Simulation summary

YNiIn in No. 189 / PBEsol / volume: 19.4 Å³ per atom
IrNiCuAl2Ga in No. 107 / SevenNet-0 (machine-learned potential) (remark: doubtful: it relaxed to a cell whose proportions differ from the given one's by over 8%) / volume: 13.4 Å³ per atom
Y2C3N6 in No. 12 / PBEsol / volume: 12.5 Å³ per atom
LiAlSe2 in No. 122 / HSE06 / volume: 23.2 Å³ per atom
MgPb2HgSe4 in No. 121 / LDA / volume: 32.4 Å³ per atom
BaCu2In in No. 166 / r2SCAN / volume: 25.1 Å³ per atom
Ge2STe in No. 11 / HSE06 / volume: 24.8 Å³ per atom
Pt3Ag2 in No. 139 / EAM (force field) / volume: 15.6 Å³ per atom
Zr2N2O in C2/m / HSE06 / volume: 14.0 Å³ per atom
ZrP2O6F2 in No. 164 / HSE06+D3 / volume: 14.0 Å³ per atom
Zr5SeO7 in No. 160 / r2SCAN / volume: 14.2 Å³ per atom
Rh2NiZn3 in No. 164 / PBEsol / volume: 12.6 Å³ per atom
AlSiCN in No. 156 / PBEsol / volume: 10.4 Å³ per atom
Pd3Ge in No. 62 / PET-OMat-S (machine-learned potential) / volume: 15.5 Å³ per atom
PdNiAu2Sn6 in No. 14 / PBEsol / volume: 21.3 Å³ per atom
MoMn2B4 in No. 71 / PET-OMat-S (machine-learned potential) / volume: 8.5 Å³ per atom
NbSnTeS2Se in No. 8 / rVV10 / volume: 27.2 Å³ per atom
WRu5 in No. 189 / MACE-MPA-0 (machine-learned potential) / volume: 14.4 Å³ per atom
Ti2Rh in No. 139 / r2SCAN / volume: 15.2 Å³ per atom
PdCu2Ag6 in No. 71 / N12 / volume: 15.7 Å³ per atom
pyrite-type GeN2 in Pa-3 / MS-B86bl / volume: 8.6 Å³ per atom
Mo3GeSi5 in No. 44 / PBEsol / volume: 13.5 Å³ per atom
BaCdPBr in No. 160 / rev-vdW-DF2 / volume: 30.6 Å³ per atom
CaCdZn2 in No. 11 / PBEsol / volume: 20.3 Å³ per atom